orthorhombic Zr2VNi4Si4 (space group Imm2, orthorhombic) | DFT (PBEsol) | mean atomic volume: 13.3 Å^3/atom
monoclinic Tl2Cu2ZrSe4 (space group C2/m, monoclinic), (001)-plane biaxial strain: +1% | HSE06 hybrid DFT | distance from selenium to the furthest atom in its first coordination sphere: 2.725 Å